Simulation summary

Calculations on LiSn4Se5 (space group I4/m) with Ziman's formula (on r²SCAN's electron-phonon coupling, with PBEsol's spin-orbit correction) yield a phonon-limited TCR at room temperature (r2SCAN, including any SOC correction) of 0.342 % per K.
Calculations on MgPd₂Sn₂ (space group P-3m1) (spin-orbit: if heavy) with Ziman's formula (on r²SCAN's electron-phonon coupling, with PBEsol's spin-orbit correction) yield a phonon-limited TCR at room temperature (r2SCAN, including any SOC correction) of 0.351 % per K.
With Ziman's formula (on r²SCAN's electron-phonon coupling, with PBEsol's spin-orbit correction), we obtain for Ta₃V₂B₆ (space group Cmmm) a phonon-limited TCR at room temperature (r2SCAN, including any SOC correction) of 0.456 % per K.
With Ziman's formula (on r²SCAN's electron-phonon coupling, with PBEsol's spin-orbit correction), we obtain for Pd₈InBi₂ (space group Immm) a phonon-limited TCR at room temperature (r2SCAN, including any SOC correction) of 0.344 % per K.
With Ziman's formula (on r²SCAN's electron-phonon coupling, with PBEsol's spin-orbit correction), we obtain for Rh₄GeSb₃ (space group Pm) a phonon-limited TCR at room temperature (r2SCAN, including any SOC correction) of 0.355 % per K.
Calculations on In₄SbSe₃ (space group I4/mmm) with Ziman's formula (on r²SCAN's electron-phonon coupling, with PBEsol's spin-orbit correction) yield a phonon-limited TCR at room temperature (r2SCAN, including any SOC correction) of 0.343 % per K.
With Ziman's formula (on r²SCAN's electron-phonon coupling, with PBEsol's spin-orbit correction), we obtain for ThOs₂SiC (space group Cmcm) a phonon-limited TCR at room temperature (r2SCAN, including any SOC correction) of 0.385 % per K.
Calculations on TiTc2Bi (space group Fm-3m) (spin-orbit: if heavy) with Ziman's formula (on r²SCAN's electron-phonon coupling, with PBEsol's spin-orbit correction) yield a phonon-limited TCR at room temperature (r2SCAN, including any SOC correction) of 0.367 % per K.
With Ziman's formula (on r²SCAN's electron-phonon coupling, with PBEsol's spin-orbit correction), we obtain for SrLa₄Te₅ (space group I4/m) (spin-orbit: if heavy) a phonon-limited TCR at room temperature (r2SCAN, including any SOC correction) of 0.342 % per K.
Calculations on Y₄Ir₇Ge₆ (space group Im-3m) with Ziman's formula (on r²SCAN's electron-phonon coupling, with PBEsol's spin-orbit correction) yield a phonon-limited TCR at room temperature (r2SCAN, including any SOC correction) of 0.362 % per K.
With Ziman's formula (on r²SCAN's electron-phonon coupling, with PBEsol's spin-orbit correction), we obtain for Th2Pd (space group I4/mcm) a phonon-limited TCR at room temperature (r2SCAN, including any SOC correction) of 0.340 % per K.
With Ziman's formula (on r²SCAN's electron-phonon coupling, with PBEsol's spin-orbit correction), we obtain for LaHfRh (space group I4/mmm) (spin-orbit: if heavy) a phonon-limited TCR at room temperature (r2SCAN, including any SOC correction) of 0.342 % per K.
Calculations on YAgSb₂ (space group P4/nmm) with Ziman's formula (on r²SCAN's electron-phonon coupling, with PBEsol's spin-orbit correction) yield a phonon-limited TCR at room temperature (r2SCAN, including any SOC correction) of 0.350 % per K.
Calculations on ScHfMo₄ (space group F-43m) (spin-orbit: if heavy) with Ziman's formula (on r²SCAN's electron-phonon coupling, with PBEsol's spin-orbit correction) yield a phonon-limited TCR at room temperature (r2SCAN, including any SOC correction) of 0.366 % per K.
With Ziman's formula (on r²SCAN's electron-phonon coupling, with PBEsol's spin-orbit correction), we obtain for AgSb₃ (space group R-3m) a phonon-limited TCR at room temperature (r2SCAN, including any SOC correction) of 0.340 % per K.
Calculations on Hf₃AlO (space group Cmcm) with Ziman's formula (on r²SCAN's electron-phonon coupling, with PBEsol's spin-orbit correction) yield a phonon-limited TCR at room temperature (r2SCAN, including any SOC correction) of 0.377 % per K.